Simulation summary

When SrSc2O4 (Fd-3m) (on the lattice of CaSc2O4) is calculated with hybrid DFT (HSE06), the calculated electronic band gap is 5.37 eV.
When Ga3In2P3As2 (R3m, rhombohedral) is calculated with HSE03, the calculated electronic band gap is 0.77 eV.
We ran RS-DDH on Tl2ICl (Amm2, orthorhombic) and found that its calculated electronic band gap is 2.56 eV.
When B4N2PAs (P3m1) (at 12 GPa) is calculated with hybrid DFT (HSE06), the calculated electronic band gap is 0.00 eV.